Computed values

crystal; system; method; remark; result
amorphous SiN1.333; zinc at an interstitial site, averaged over sites; DFT-HSE06; "this method failed its lab check in oxides; a learned potential made the glass"; "(2+/+) thermodynamic transition level above the valence band edge 2.19 eV; (2+/+) thermodynamic transition level below the conduction band edge 2.02 eV; (+/0) thermodynamic transition level above the valence band edge 2.11 eV; (+/0) thermodynamic transition level below the conduction band edge 2.10 eV; (2+/0) thermodynamic transition level above the valence band edge 2.15 eV; (2+/0) thermodynamic transition level below the conduction band edge 2.06 eV"
amorphous SiAsSe (atomic ratio Si:As:Se = 13:31:56); -; r2SCAN+rVV10; "a learned potential made the glass; this method failed its lab check; its conductivities tend to be low"; κ_AF at 600 K 0.142 W/m-K